## Al2O3 (amorphous) contacted on both sides by TaN(001), Ta atom (bonded to 6 N at 2.15 to 2.29 Å; 2.0 Å into the electrode from the electrode's outer plane) in a stack
PBEsol ΔSCF on r2SCAN geometries results
remark: atoms' shifts narrowly missed their lab check; one small model of the interface; the stack has a lower, rebuilt form
Fermi-referenced Ta 4f binding energy of the solid minus the vacuum-referenced value for TaF5 gas: -11.66 eV
Ta 4f binding energy shift relative to the average peak position in the electrode interior: -0.32 eV
Ta 4f XPS shift (initial-state part, referenced to the average peak position inside the electrode): -0.48 eV
final-state effect on the tantalum 4f binding energy relative to the average inside the electrode: 0.16 eV